Simulation summary

r2SCAN + Boltzmann transport with a constant mean free path run on HfRh3B (Pm-3m), r²SCAN geometry (remark: not checked against measurements; its Fermi surface is small, so slight doping could change this greatly; it has a gap, or nearly one, in some functional, so may be no metal) finished: transverse orbital magnetoresistance Δρ/ρ at Bλ = 100 T nm (averaged over three axes) = 4.6 %, transverse orbital magnetoresistance Δρ/ρ at Bλ = 1000 T nm (averaged over three axes) = 240 %, orbital magnetoresistance with field parallel to current (average of three axes, B times mean free path = 100 T nm) = 0.12 %, orbital magnetoresistance with field parallel to current (average of three axes, B times mean free path = 1000 T nm) = 1.3 %
DD-r2SCAN run on GaN (gallium mononitride), Co_i, energetically preferred configuration in each charge state (remark: not checked against measurements) finished: lowest eigenvalue of the elastic dipole tensor in charge state +2, with the Fermi level at the VBM (positive for lattice expansion) = 8.6 eV, middle of the three eigenvalues of the elastic dipole P, charge state q = +2, Fermi level pinned at the VBM, P > 0 for expansion = 17.6 eV, largest principal value of the elastic dipole tensor in charge state +2 with the Fermi level at the VBM (positive for lattice expansion) = 17.6 eV
HSE06 on r2SCAN+rVV10 geometries run on tetragonal P42/nmc phase of Hf0.5Zr0.5O2 with 3.12% of the O sublattice left vacant without charge compensation, zero stress, one Hf16Zr16O62 special quasirandom structure (SQS) (remark: not checked against measurements) finished: computed band gap (counting any defect levels) = 1.9 eV
PBE0-D3(BJ)//ωB97X-D3(BJ) run on dissociative attachment of a free electron to BHBr2 (gas phase, products BBr2⁻ and H) (remark: not checked against measurements) finished: thermochemical threshold Eth(0 K) = 2.77 eV
r²SCAN run on GaSb (F-43m), antiphase boundary on (112), mean of two inequivalent boundaries (remark: not checked against measurements; the two boundaries charge each other, so it depends on their spacing) finished: planar fault energy = 303 mJ/m²
RPBE ΔSCF on r2SCAN+rVV10 geometries run on Ir(111), with a quarter layer of O in fcc hollows (2×2), O atom (bonded to C, and to Ir of the surface) of intact adsorbed hexafluoroacetylacetone (enol), coverage 0.98 per nm² (remark: its lab check passed, but had no case like this; a bond of the surface opens) finished: O 1s binding energy (referenced to the Fermi level, calibrated to one measured line) = 531.27 eV
GGA-PBEsol run on Cl substituting for Cu at the coincidence interface of Al-terminated θ-CuAl2(001) with TiN(001), one impurity atom per 0.72 nm², near-coincidence match of 1:4 surface cells, in-plane rotation 0°, misfit accommodated by straining TiN 0.3% and 0.3% (remark: the same calculation in r2SCAN missed its lab check; an idealized interface, with no sites tried inside the TiN) finished: Rice-Wang change in work of separation per solute atom, solute on the TiN fracture surface (negative if embrittling) = -2.09 eV
B2GP-PLYP-D3(BJ)//ωB97X-D3(BJ) run on gas-phase dissociative electron attachment e⁻ + Si(OH)(OEt)3 → Si(OEt)3⁻ + OH (remark: not checked against measurements) finished: thermochemical threshold Eth(0 K) = 4.48 eV
ωB97X-D3(BJ) run on gaseous Sn(SiH3)3⁻, singlet, anion of: tris(silyl)tin finished: vibrational zero-point energy = 1.984 eV
HSE run on Si (elemental silicon), Pd_Si, μ_tot(q = +1) = 1 μB, μ_tot(q = 0) = 0 μB (remark: the spin is unsure; other motions may carry the capture; the carrier changes its orbital on the way; such barriers missed their lab check, and real ones can be far lower) finished: Eb (Marcus), electron capture, q = +1 = 0.56 eV
r²SCAN run on amorphous In-Zn oxide (In:Zn = 1:5), O atom (bonded to 1 In and 3 Zn; 3.15 Å from the defect) at an O vacancy holding one H (charge -1; as H on metal; the missing O was bonded to 4 Zn; nearest metals Zn at 1.8 Å, Zn at 1.9 Å, Zn at 2.4 Å, Zn at 2.6 Å and Zn at 3.2 Å) (remark: such values missed their lab check; a learned potential made the glass; it may ionize in a larger cell; metals trap two of the electrons, and in HSE06 such forms are almost never as stable as charge +1) finished: C_Q(¹⁷O) = -2.17 MHz, electric-field-gradient (EFG) asymmetry η = 0.46
DD-RSH-CAM run on 3C-carborundum, Li_Si finished: luminescence band width at room temperature for capture of a hole by the defect with charge -1 = 0.41 eV
r2SCAN+rVV10 run on NH2- and NH-covered beta-phase Si3N4(0001) (6.0 and 6.0 per nm², respectively), surface N atom (bonded to H and Si, and to Hf of the adsorbate; level with the adsorbate-free surface's top heavy atom) beside the adsorbed product of the step N-H* + N-HfCl3* → (N)2HfCl2* + HCl (earlier: HfCl4 binds at N-H and loses Cl as HCl), areal coverage of 0.67 per square nanometer (remark: the product may have lower forms) finished: d(N–H) = 1.02 Å, d(N–Si) = 1.73 Å, length of the N-Hf bond to the adsorbed species = 2.05 Å
scalar-relativistic r2SCAN run on isolated system of one neutral zirconium atom and one neutral tantalum atom, screened-to-unscreened ratio of the internuclear potential, for the lowest state found (remark: not checked against measurements) finished: φ(r = 0.35 Å) = 0.0818, φ(r = 0.4 Å) = 0.0641, φ(r = 0.45 Å) = 0.0507, φ(r = 0.5 Å) = 0.0398, φ(r = 0.6 Å) = 0.0250, φ(r = 0.7 Å) = 0.0165
r2SCAN+rVV10 run on isolated slab of 6 cation layers cleaved from bulk brookite TiO2 parallel to (100), Miller indices referred to a 9.2 × 5.4 × 5.1 Å cell, 1 NH3 adsorbed per 28 Å² surface cell on each side (remark: not checked against measurements; sensitive to the arrangement of H; the k-mesh can miss a band edge) finished: E_vac − E_VBM averaged over both surfaces = 6.19 eV, depth of the conduction band minimum below the vacuum level, averaged over both faces = 3.48 eV, computed band gap (counting any surface states) = 2.7 eV
RPBE//r2SCAN+rVV10 run on OH-covered SiO2 (101) surface (α-cristobalite model) with 4.9 (Si-O)3Si-OH groups per nm², etch step (*NH)2(*O)SiF + H2O(g) → (*NH)(*O)SiF(OH) + *NH2 (H2O breaking the Si-N back bond; NH in place of two of the site's O neighbours), 1.63 nm^2 surface supercell (remark: r2SCAN+rVV10 missed its lab check on barriers) finished: ΔE‡ relative to the adsorbed state = 1.46 eV, saddle-point energy relative to the separated reactants = 1.13 eV, reverse barrier from an intermediate = 0.66 eV